With SevenNet-0 (machine-learned potential), we obtain for BaNi2GeAs (space group C2/m, monoclinic) a lowest optical phonon at the zone centre (negative if imaginary) of 34.22 cm⁻¹.
With PET-OMAD-S (machine-learned potential), we obtain for BaMgMoWO8 (space group I-4, tetragonal) a lowest optical phonon at the zone centre (negative if imaginary) of -129.6 cm⁻¹.
Calculations on CoPt2Ni9 (space group P4/mmm, tetragonal) with EAM (force field) yield a lowest optical phonon at the zone centre (negative if imaginary) of 79.19 cm⁻¹.
With PBE, we obtain for K2NiF4-type Ba2SnO4 (under biaxial strain of -2.4% in the (001) plane) a lowest optical phonon at the zone centre (negative if imaginary) of 91.05 cm⁻¹.
With PET-OMat-S (machine-learned potential), we obtain for PbSi4C5 (space group P3m1, trigonal) a lowest optical phonon at the zone centre (negative if imaginary) of 71.01 cm⁻¹.
Calculations on YTaO4 (space group P4/nbm, tetragonal) with PBEsol yield a lowest optical phonon at the zone centre (negative if imaginary) of 39.95 cm⁻¹.
With PET-OMat-S (machine-learned potential), we obtain for TiAl2 (space group Cmmm) (+2.4% uniaxial strain along [100]) a lowest optical phonon at the zone centre (negative if imaginary) of 201.7 cm⁻¹.
With PBE, we obtain for NaI (space group Fm-3m) (+2.4% biaxial strain in the (001) plane) a lowest optical phonon at the zone centre (negative if imaginary) of 79.10 cm⁻¹, a mean electronic relative permittivity of 3.269, a long-wavelength refractive index (mean over directions) of 1.808 and a birefringence (extraordinary less ordinary index) of 0.000. Experimentally, unstrained NaI (Fm-3m) has a refractive index of 1.85 (emission peak 415 nm). Experimentally, unstrained NaI (NaCl type, Fm-3m) has an electronic permittivity of 3.03 (infrared reflectivity oscillator fit).